First-principles data

| Compound | Symmetry | Functional | Result |
|---|---|---|---|
| PtCu2Al | No. 216 | PBEsol | cell volume per atom 13.0 Å³/atom |
| NaFeO6Br | P312 | LDA+U | mh* (harmonic average over directions) 1.804 m0; largest local magnetic moment (spin contribution) 1.945 μB |